Simulation summary

SC16 AsGa in #205, -3% [111] uniaxial strain by DFT (PBEsol) => calculated band-gap energy 0.00 eV [measured: unstrained AsGa (F-43m): band gap = 1.43 eV (bulk)]
BaLaNiBiO6 in Cm by CHGNet 0.3.0 (machine-learned potential) => lowest optical phonon frequency at Γ (imaginary shown as negative) -133.8 cm^-1
GaP in Pa-3 by GFN1-xTB (tight binding) => calculated Vickers hardness (empirical relation) 6.000 GPa, polycrystalline P-wave velocity 5.411 km s⁻¹, vt (polycrystal) 3.156 km s⁻¹, elastic Debye temperature θD 378.0 K [measured: GaP (F-43m): longitudinal speed of sound = 6.32 km/s (298 K), transverse speed of sound = 3.75 km/s; GaP (zincblende, F-43m): Knoop hardness = 9.45 GPa, Debye temperature = 456 K]
alpha-O₇V₂Zn₂ by hybrid DFT (HSE06) => calculated band-gap energy 3.99 eV
Cs₂O₄Te in #139 by SevenNet-0 (machine-learned potential) (remark: doubtful: it relaxed to a cell whose proportions differ from the given one's by over 8%; without LO-TO splitting) => highest optical phonon frequency at Γ 661 cm^-1
Mn-Al compound Mn₂Al in #189 by DFT (r2SCAN) => DOS within ~0.2 eV of EF 0.730 states/eV per atom, spin polarization near EF -23.76 %, maximum site-projected spin moment 2.867 Bohr magnetons
MnNiO₈Sb₂ in #65 by hybrid DFT (HSE06) => calculated band-gap energy 1.59 eV
Co-Pd compound CoPd in #166, under 12 GPa pressure by PBEsol+SOC => total magnetic moment per atom 1.06 μ_B/atom [measured: CoPd (phase not stated) at ambient pressure: saturation moment per atom = 1.16 μB]
calcium vanadium oxide (CaV₂O₄) in #63 by hybrid DFT (HSE06) (remark: not the ground state; doubtful) => formation enthalpy -2.55 eV per atom
CaPd3Ge in Imma by DFT (r2SCAN) => crystal density 7.752 g/cm^3, ⟨dNN⟩ 2.563 angstrom, lattice constant a 5.501 angstrom, unit cell dimension b 7.939 angstrom, c lattice constant 8.475 angstrom, average nearest-neighbor distance at the 15-coordinate Ca site 3.227 angstrom
Ru-Fe-Al compound Ru₂FeAl in #225, (110) in-plane biaxial strain of +1.6% by hybrid DFT (HSE06) (remark: not the ground state) => total magnetic moment per atom 0.81 μ_B/atom
Al in #191 by HSE03 (remark: doubtful) => average Fermi velocity 15.80 10⁵ m/s